Q: What does ωB97M-V//ωB97X-D3(BJ) give for gaseous SeOBr2 (name: dibromooxoselenium)?
A: The cation energy change on optimisation from the neutral molecule's geometry is -0.17 eV and the anion relaxation energy (E_relaxed − E_neutral geometry) is -1.56 eV.

Q: What does ωB97M-V/SMD//B3LYP-D4 give for the aqueous cleavage of the B-F bond of [BF3-F]⁻ by water (3 further explicit waters, in pure water, direct path with no adduct) (remark: this method missed its lab check)?
A: The ΔG‡(25 °C, largest rise from reactants or any earlier minimum) is 132.5 kJ mol⁻¹ and the decadic logarithm of the Eyring–Polanyi rate per bond in s⁻¹ at 25 °C in neat water is -10.4.

Q: What does ωB97M-V/SMD//B3LYP-D4 with no outer waters give for [PbCl(OH)(H2O)2] dissolved in water (seesaw-shaped, spin multiplicity 1)?
A: The E_HOMO is -9.327 eV, the E_LUMO (possibly a diffuse state) is 0.708 eV, the continuum solvation energy is -154.9 kJ mol⁻¹ and the dipole moment is 10.52 D.

Q: What does HSE06 (relaxed in HSE06) give for one added water molecule (whole or as two hydroxyls) in amorphous In-Ga oxide (In:Ga = 1:1) (at a site beside a void where it rests at charge 0 as two hydroxyls, with O bonded to In at 2.13 Å, In at 2.21 Å, and O bonded to In at 2.13 Å, In at 2.14 Å, Fermi level at the conduction band minimum, against water vapour) (remark: a learned potential made the glass; not checked against measurements, and a related check on crystals missed; without dispersion; one site in one model)?
A: The formation energy of the defect in the 0 charge state is -0.68 eV.

Q: What does optB88-vdW//rev-vdW-DF2 give for the elementary step *SiN → *N + *Si on Ir(211) (remark: the same calculation in rev-vdW-DF2 missed its lab check)?
A: The E_TS − E_IS, with the adsorbed reactant as initial state is 0.76 eV.

Task: estimate the r²SCAN result for interstitial H (charge 0; as H on metal; nearest metals Zn at 1.7 Å, Ga at 2.2 Å, Ga at 2.7 Å, In at 2.9 Å and Zn at 3.2 Å) in non-crystalline InGaZnO4 formed by cooling at 3 kelvin per picosecond (remark: not checked against measurements; a learned potential made the glass; this form is never the stable one in HSE06).
Answer: standard deviation of the full EPR spectrum due to In, Ga and H hyperfine splittings 15.5 mT, rms width of the whole ESR spectrum from In, Ga and H hyperfine coupling with the dominant nucleus omitted 5.8 mT and fractional spin participation ratio in a supercell of approximately 170 atoms 0.035

Task: estimate the ωB97M-V//ωB97X-D3(BJ) result for gaseous Mo(NtBu)2Me (name: bis(tert-butylimido)(methyl)molybdenum) (remark: a ground state's spin is unsure).
Answer: Mo-centred 4d character of the orbital holding the additional electron in the structurally relaxed anion 67 %, Mo-centred 5s character of the orbital holding the additional electron in the structurally relaxed anion 26 % and root-mean-square (RMS) radius of the orbital occupied by the extra electron in the geometry-optimized anion 1.6 Å

Task: estimate the ωB97M-V/SMD//B3LYP-D4 result for the aqueous cleavage of the Si-N bond of Si(NH2)3-NH2 (a cluster model of silicon nitride) by H3PO4 (3 further explicit waters, etchant at 1 mol/L, associative path) (remark: this method missed its lab check).
Answer: ΔE‡_elec (separated reactants → TS3, Si–O bond formation) -137.6 kJ mol⁻¹, relative electronic energy of intermediate 4 (adduct, separated reactants = 0) -170.8 kJ mol⁻¹, electronic energy of TS4 (Si–N bond cleavage) relative to the separated reactants -123.1 kJ mol⁻¹ and electronic energy change from the isolated reactants to the product complex -150.7 kJ mol⁻¹

Task: estimate the ωB97M-V//ωB97X-D3(BJ) result for gaseous SnCl(NMe2)2 (name: chlorobis(dimethylamido)tin) (remark: not checked against measurements).
Answer: vertical electron affinity (VEA) 2.09 eV, adiabatic electron affinity (AEA) 2.78 eV and VDE (anion) 3.30 eV

Task: estimate the scalar-relativistic LDA result for an isolated neutral Ti–Cr atom pair (collision: head-on, energy: CM frame, electronic state: lowest found) (remark: not checked against measurements).
Answer: apsis of the collision at 1 eV 1.363 Å, apsis of the collision at 3 eV 1.319 Å, apsis of the collision at 10 eV 1.221 Å, apsis of the collision at 30 eV 1.076 Å, apsis of the collision at 100 eV 0.873 Å and apsis of the collision at 300 eV 0.687 Å

Task: estimate the r²SCAN result for the Al interstitial in beta-silicon nitride (remark: the spin is unsure; a lower state may be missing).
Answer: Al local moment for q = +2 (PAW sphere) 0.29 μB and Al local moment for q = -4 (PAW sphere) 0.00 μB

Task: estimate the PBEsol result for perovskite-type LaLuO3 (Pnma (No. 62), unstressed, pseudo-cubic axes ordered a ≤ b ≤ c).
Answer: unit-cell dimension a 4.137 Å, unit-cell dimension b 4.137 Å, cell parameter along the c axis 4.141 Å and V per formula unit 70.85 Å³

Q: What does PBEsol on r2SCAN geometries give for Rh on W's site in amorphous W39Si23N38 (mean over sites) (remark: not checked against measurements; a learned potential made the glass; only 2 sites gave a value; sites were chosen for an easy hop of the host's atom)?
A: The solute–vacancy binding energy for an adjacent W vacancy (positive = attraction) is -0.05 eV and the relative activation energy for vacancy hopping vs W (barrier difference less binding) is -0.11 eV.

Q: What does optB88-vdW//rev-vdW-DF2 give for the reaction Al(N(CH3)2)3I* → Al(N(CH3)2)2I* + N(CH3)2* on Al-terminated γ-TiAl(110) (remark: the same calculation in rev-vdW-DF2 missed its lab check)?
A: The E_TS − E_IS, with the adsorbed reactant as initial state is 0.61 eV.

Q: What does HSE06 give for an O vacancy with added F near the interface of amorphous SiO2 on amorphous InGaZnO4 (model 2) (3.2 Å into the amorphous InGaZnO4 from interface 1) (remark: one site in one model)?
A: The total spin magnetic moment (q = +1) is 0.00 μB, the shortest bond length of the F atom, to Ga, charge state +1 is 1.847 Å and the IAO charge on the fluorine atom (q = +1) is -0.55 e.

Task: estimate the ωB97X-D3(BJ) result for gaseous MoOS2⁻ (doublet, anion of: oxodisulfidomolybdenum).
Answer: ω_1 (harmonic, 6 modes in ascending order) 46 1/cm, ω_2 (harmonic, 6 modes in ascending order) 159 1/cm, ω_3 (harmonic, 6 modes in ascending order) 263 1/cm, ω_4 (harmonic, 6 modes in ascending order) 515 1/cm, ω_5 (harmonic, 6 modes in ascending order) 571 1/cm and ω_6 (harmonic, 6 modes in ascending order) 997 1/cm